Simulation summary

[r2SCAN+rVV10] 5-layer stack of WS2 in AbA BcB CbC BcB AbA stacking, atomic planes listed from the bottom, A/B/C for anions and a/b/c for cations (remark: not checked against measurements): mean electrostatic potential at layer 5's atoms minus layer 4's (from the bottom) = 47.0 mV, electron transfer upward from layer 4 to layer 5 = -1.66 ×10¹² cm⁻²
[r2SCAN+rVV10] 5-layer stack of GaS in AbbA BccB AbbA BccB AbbA stacking, atomic planes listed from the bottom, A/B/C for anions and a/b/c for cations (remark: not checked against measurements): mean electrostatic potential at layer 5's atoms minus layer 4's (from the bottom) = 4.3 mV, electron transfer upward from layer 4 to layer 5 = -0.49 ×10¹² cm⁻²
[r2SCAN+rVV10] a 5-layer stack of WSe2 in AbA BcB CaC AbA BaB stacking, sites lettered from the bottom, anions in capitals (remark: not checked against measurements): mean electrostatic potential at layer 5's atoms minus layer 4's (from the bottom) = -8.1 mV, electron transfer upward from layer 4 to layer 5 = 0.08 ×10¹² cm⁻²
[r2SCAN+rVV10] 5-layer stack of H-MoTe2 in AbA BcB AbA BcB AbA stacking, atomic planes listed from the bottom, A/B/C for anions and a/b/c for cations (remark: not checked against measurements): mean electrostatic potential at layer 5's atoms minus layer 4's (from the bottom) = 41.8 mV, electron transfer upward from layer 4 to layer 5 = -1.43 ×10¹² cm⁻²